First-principles data

PBE gives Al2 Si2 Y1 (P-3m1) an E_form of -0.39 eV/atom.
GW (G₀W₀@PBE) gives cubic perovskite CsCaF3 (Pm-3m) (+2% biaxial strain in the (001) plane) a calculated minimum direct energy gap of 10.37 eV.